First-principles data

[HSE06] cubic MnRu2Sn (Fm-3m) (remark: not the ground state): magnetization M = 0.85 μB/atom